Calculated properties

MS2 predicts that Zn₅Se₂Te₃ (I4̄m2, tetragonal) has a cell volume per atom of 26 Å3/atom.
HSE06 gives InZnAgHf (P4mm, tetragonal) a bulk modulus of 95 GPa.